First-principles data

LiOH (I4$_{1}$/acd) by r²SCAN → formation energy from the elements -1.6 eV per atom [measured: LiOH (P4/nmm): formation enthalpy -487.23 kJ/mol (298 K)]